* 4H-SiC, (Al_Si + Al_Si) complex, at two h-type Si lattice sites, spin moment 1 μB in the -1 charge state and 0 μB in the -2 charge state: DD-r2SCAN (remark: the pair isn't bound at some charges; such values missed their lab check) lattice relaxation energy in charge state -1, starting from the relaxed structure of charge state -2 0.29 eV, dimensionless Huang–Rhys coupling constant S for the defect relaxing in charge state -1 from its charge -2 geometry 4.3, effective phonon energy ħΩ in charge state -1, along the -1/-2 configuration coordinate 56 meV, lattice relaxation energy in charge state -2, starting from the relaxed structure of charge state -1 0.38 eV, dimensionless Huang–Rhys coupling constant S for the defect relaxing in charge state -2 from its charge -1 geometry 5.2, effective phonon energy ħΩ in charge state -2, along the -1/-2 configuration coordinate 65 meV
* a 3-atom Mn cluster on Si(111), with one CH3 on each top Si atom, lowest flat-lying form: r2SCAN+rVV10 (remark: may include a change of the surface itself) shortest Mn-Mn bond length in the cluster 2.77 Å, distance to the nearest surface H atom 2.82 Å, cluster net charge from Bader analysis 0.11 e, sum of the Hirshfeld spin moments of the cluster atoms 14.7 μ_B, cluster–substrate binding energy excluding the relaxation of the detached cluster (positive = bound) 0.47 eV
* cubic In₂O₃, (Zn_In + Zn_In) complex, most stable geometry for each charge state: hybrid DFT (HSE06) (remark: not checked against measurements) formation energy change ΔE_form of the defect in charge state 0 for a -1.5% hydrostatic change in cell volume -102 meV, formation energy change ΔE_form of the defect in charge state 0 for a +1.5% hydrostatic change in cell volume 85 meV, change in defect formation energy at -2% biaxial strain in the (001) plane, most favorable orientation, charge state 0 -348 meV, change in defect formation energy at +2% biaxial strain in the (001) plane, most favorable orientation, charge state 0 -9 meV, strain-induced shift in formation energy for the lowest-energy defect orientation, uniaxial stress along [110], -1% strain, q = 0 -93 meV, strain-induced shift in formation energy for the lowest-energy defect orientation, uniaxial stress along [110], +1% strain, q = 0 -19 meV
* N5 Ta4 (I4/m), Bᵢ diffusion, along the [001] axis of most rapid transport, exposed to B₂H₆ and H₂ at 1 bar each, treated as a dilute solid solution with no compound precipitation: r2SCAN+rVV10 + harmonic transition-state theory on rescaled r2SCAN geometries and vibrations (remark: not checked against measurements; one hop wasn't confirmed by a DFT saddle, so a barrier may be higher; a lower path may have been missed) log₁₀ of the permeability Φ (atoms m⁻¹ s⁻¹) at 100 °C -41.0, log₁₀ of the permeability Φ (atoms m⁻¹ s⁻¹) at 400 °C -10.3, log₁₀ of the permeability Φ (atoms m⁻¹ s⁻¹) at 800 °C 4.0
* MeCp-precovered Ru(0001) (1.9 ligands/nm²) with adsorbed NO, in-plane cell area 1.59 nm²: optB88-vdW//rev-vdW-DF2 (remark: the same calculation in rev-vdW-DF2 missed its lab check on clean surfaces) chemisorption or physisorption energy (negative if bound) -2.97 eV
* NH-decorated O vacancy near the interface of amorphous SiO₂ on a β-Ga₂O₃(2̄01) substrate, at a depth of 1.0 Å inside the β-Ga₂O₃, measured from interface 1: HISS (remark: one site in one model; the passivant doesn't stay bonded at the defect; not checked against measurements) dissociation energy into the defect plus a free NH radical (positive if bound), charge +1 conserved 4.92 eV, binding energy (positive if bound) relative to a free NH radical (Fermi level at the VBM of β-Ga2O3) 1.63 eV
* Al(N(CH3)2) adsorbed on Al/Cu-terminated η2-CuAl(001) (axes b < c < a): rev-vdW-DF2 d_min(Al–Cu), adsorbate Al to surface Cu 2.52 Å, shortest bond from adsorbate Al to surface Al 2.58 Å, d_min(N–Al), adsorbate N to surface Al 2.02 Å, d_Al–N of the adsorbed species 1.96 Å, d_C–N of the adsorbed species 1.48 Å
* amorphous Si₄₄O₆₆ cell representing SiOₓ at x = 1.5, reaction Si-O + H2 → Si-H + H-O of one molecule with one Si-O bond, single typical site: bond length 1.6 Å, Si under attack with 4 O neighbors, departing O with 2 Si neighbors and a bond angle of 156°: r2SCAN+rVV10 (remark: this method missed its lab check on reaction energies; the glass is a bond-switching model; the attacked bond doesn't fully break) ΔEr with respect to the isolated gas molecule and the empty glass host (exothermic if < 0) 1.58 eV
* N₂* → 2 N* on Ir(100): rev-vdW-DF2 r‡(N–N), breaking bond 1.86 Å, abs(ν_imag) at the TS, rigid slab 515 1/cm, Bader charge on the adsorbate in the transition state (net) -1.10 e, zero-point energy correction to the forward activation energy -0.06 eV
* Ge(111), with one H on each top Ge atom, etch step (*Ge)GeH2F + H2O(g) → *GeH + GeH2F(OH)(g) (H2O breaking the last Ge-Ge back bond), 1.25 nm² cell: HSE06-D3(BJ)//r2SCAN+rVV10 (remark: not checked against measurements) E_ads of the reactant (negative if bound) -0.29 eV, net energy change from isolated reactants to isolated products 0.44 eV, energy of the adsorbed products relative to the separated reactants 0.17 eV, energy required to desorb the volatile reaction product 0.27 eV
* the reactant complex of the gas-phase ligand exchange NbCp(CO)4 + Al(CH3)3 → Nb(CH3)(CO)4 + Al(CH3)2Cp, singlet: PBE0-D3(BJ)//ωB97X-D3(BJ) (remark: not checked against measurements) enthalpy relative to the separated reactants at 298 K -22.3 kJ mol⁻¹
* the reaction cyclo[C(CHCH)CHCHCHCH]* → CHCHCHCHCCHCH* on Ni/Si-terminated NiSi(010) (axes b < a < c): RPBE//rev-vdW-DF2 (remark: not checked against measurements) ΔE_rxn (species adsorbed separately) -0.05 eV
* transition state 2 for aqueous-phase rupture of the In–P bond by H₂O in an In(OH)₂(H₂O)-PH₂ cluster representing InP, 6 further explicit waters, in pure water, hydrolysis; at this point: In-P breaks: B3LYP-D4/C-PCM interatomic distance r(In-P) for the bond to the departing group 3.437 Å, magnitude of the unstable-mode frequency 31 1/cm
* TaSi2 (P6222), Zr on Ta's site, rich limits set by the pure elements or spontaneous vacancies, ignoring other compounds: RPBE on r2SCAN geometries (remark: not checked against measurements) Zr impurity formation energy in the Ta-rich limit, referenced to bulk Zr -0.20 eV, Zr impurity formation energy in the Si-rich limit, referenced to bulk Zr -1.53 eV
* *MoF₆ + *Si → *MoF₅ + *SiF on Mo(111): optB88-vdW//rev-vdW-DF2 (remark: this method puts whole depositions too far uphill) ΔE_rxn (species adsorbed separately) -1.71 eV
* amorphous InGaZnO_x (In/Ga/Zn molar ratio 1/4/1), Ga atom (neighbours O at 1.87, 1.88 and 1.90 Å; H at 1.55 Å; nearest metal Zn at 2.83 Å; 1.55 Å from the defect) at an O vacancy holding two H (charge 0; as two H on metals; the missing O was bonded to 3 Ga; nearest metals Ga at 2.1 Å, Ga at 2.3 Å, Ga at 2.9 Å, Zn at 3.0 Å and Ga at 3.2 Å): LAK ΔSCF on r2SCAN geometries (remark: not checked against measurements; a learned potential made the glass; includes a lasting rearrangement of the glass) Ga 2p XPS binding energy shift vs. the mean over Ga atoms in the defect-free film -0.13 eV
* monoclinic HfO₂ (P2₁/c), (Ti_Hf + Nᵢ) complex, spin state with total moment 0 μB for defect charge +1 and 1 μB for defect charge 0, metastable form of the defect at charge 0: HISS (remark: one charge is never the lowest (negative U); such values missed their lab check) vertical photoluminescence energy for electron capture at charge +1 1.75 eV, vertical photoionization energy for electron emission from charge state 0 3.84 eV
* CdTe (F-43m) with Al replacing 6.25% of the Cd atoms (9.0×10²⁰ cm⁻³), periodically repeated neutral impurity, at the pure host's r2SCAN+rVV10 lattice constants, SOC not included: LAK on r2SCAN geometries (remark: the same calculation in HSE06 missed its lab check) shift of the absorption onset to higher energy on filling the rigid bands of the undoped host with as many electrons 1.209 eV, electron optical mass (pristine host, rigid-band model, same carrier concentration) 0.363 m₀, unscreened plasma frequency ħω_p (rigid-band model of the undoped host, same electron density) 1.85 eV
* a-InGaZnO₄ (6.9 OH/nm²), band of the torsion of OH bonded to Ga (one mode per cell) at the reacting site before the step O-H* + TiCl4 → O-TiCl3* + HCl, in-plane cell area of 1.2 nm²: r2SCAN+rVV10 (remark: not checked against measurements; one small patch, and a learned potential made the glass) out-of-plane IR intensity per cell 17 km/mol
* Al1 Rh1 (Pm3̄m), suspended (111)-oriented film, 0.43 nm in thickness,, 5 atomic layers, Al-terminated on both sides, T = 300 K, transport along [12̄1]: DFT (r2SCAN) (remark: not checked against measurements) G_ball/W 3.23 G₀/nm, G_ballistic/A 0.583 ×10¹⁵ S/m², specific ballistic conductance (G/A) divided by its bulk value 1.37, CRTA conductivity divided by the bulk value at identical τ 0.850
* cubic Y₂O₃, Sb_Y, Y site in a shell of 6 O, mean radius 2.28 Å, charge states -3 and -4 with net moments of 1 μB and 0 μB respectively: HISS (remark: it has rearranged away from the named sites; one charge is never the lowest (negative U); the same atoms are lower as another defect; such barriers missed their lab check, and real ones can be far lower) classical electron capture barrier at charge -3 from the configuration coordinate diagram 0.03 eV, Marcus activation energy for electron capture by the defect in charge state -3 0.03 eV
* Ta₃N₅ glass, reaction Ta-N + H2 → Ta-H + H-N of one molecule with one Ta-N bond, one typical site with d(Ta–N) = 2.15 Å, CN(attacked Ta) = 6 N, CN(leaving N) = 4 Ta, ∠Ta–N–Ta = 77°, 103° and 163° to this bond: r2SCAN on r2SCAN+rVV10 geometries (remark: barely checked against measurements; a learned potential made the glass; probably about 0.2 eV too low, to judge by coupled cluster on molecules; the search is unsure in glasses with a metal; the attacked bond doesn't fully break) energy of the activated complex relative to the free gas and the bare glass 1.89 eV
* a-GaZnO (Ga:Zn = 1:1), Zn atom (bonded to 5 O at 1.95 to 2.22 Å), quenched structure 3, no defects: LAK on r2SCAN geometries (remark: such values missed their lab check; a learned potential made the glass) electric quadrupole interaction constant C_Q(⁶⁷Zn) -14.9 MHz
* otherwise H-covered Si(001)-2×1, reaction Ga(CH3)2* + H* → GaCH3* + CH4(g) (elimination from an adsorbed fragment; the group's CH3 leaves with the other site's H) at neighbouring atoms of two dimers in one row (Ge-Ga(CH3)2 and Ge-H), 2.36 nm² cell: HSE06-D3(BJ)//r2SCAN+rVV10 with a ωB97M-V cluster correction (remark: not checked against measurements) reaction energy to the separated products 0.33 eV, reaction energy to the adsorbed products, before desorption 0.17 eV, ΔE for desorption of the volatile product 0.16 eV